Compound; Symmetry; System; Method; Remark; ω_max(Γ) [cm^-1]; experimental value
ordered Mg0.5Zn0.5La; #123; -; r²SCAN; without LO-TO splitting; 190; -
ZrNbCu2Si4; P4mm; -; PBEsol; without LO-TO splitting; 381; -
MnVNb2; #225; -; LDA; without LO-TO splitting; 278; -
InGa4P2As3; R3m; -1.2% biaxial strain in the (0001) plane; PBEsol; without LO-TO splitting; 371; -
CrB-type ScSi; -; under uniaxial strain of -1% in the [010] direction; HSE06; without LO-TO splitting; 403; -
Cd3Ni2Zr; #191; -; r²SCAN; without LO-TO splitting; 287; -
ordered In0.5Al0.5P0.5As0.5; #156; +3% shear deformation between [1-100] and [0001]; r²SCAN; without LO-TO splitting; 431; -
D03 Fe3Ge; -; -; HSE06; "doubtful: the run may have ended in a false, metastable or unconverged electronic or spin state; without LO-TO splitting"; 300; -
NiCu2Al; F-43m; -; vdW-DF-C09; without LO-TO splitting; 341; -
AlInMgTe4; #82; under uniaxial strain of +1% in the [100] direction; PBEsol; without LO-TO splitting; 319; -
Cu2SrTe2; #139; under uniaxial strain of +2.4% in the [100] direction; HSE06; without LO-TO splitting; 137; -
In4N2PSb; #156; (0001) biaxial strain, ε = -2%; CHGNet 0.3.0 (machine-learned potential); "doubtful: it relaxed to a cell whose proportions differ from the given one's by over 8%; without LO-TO splitting"; 399; -
InY3N; #221; (001) biaxial strain, ε = +0.75%; BEEF-vdW; without LO-TO splitting; 396; -
β-Sn; I41/amd; -; optB88-vdW; without LO-TO splitting; 120; highest zone-centre phonon 126.6 cm⁻¹ (β-Sn, Γ5 mode, zero-pressure value of fit to pressure data, Raman spectroscopy)
MoCaAsO6; #149; -; HSE06; without LO-TO splitting; 758; -
ordered Cs0.5Rb1.5KAs; #156; -; PET-OMAD-S (machine-learned potential); without LO-TO splitting; 128; -